Simulation summary

Formula	Space group	Theory	Remark	ΔHf [eV per atom]
Ca3MgF8	Pm-3m	DFT (PBE)	doubtful: it includes the strain energy of another functional's geometry	-3.80